Calculated properties

We ran r2SCAN+rVV10 on InGaS3 (#156) and found that its mean electron mass within the layers is 0.18 mₑ.